Compound, Case, Method, Mixing energy relative to isostructural Pb3SnI8 and Pb3GeI8 sheets [meV per atom]
Pb6SnGeI16, ultrathin sheet, PBEsol, -0.231